Calculated properties

crystal & symmetry & functional & calculated smallest direct gap [eV] \\
\hline
ZrGe & F$\bar{4}$3m, no. 216 & HSE & 0.561 \\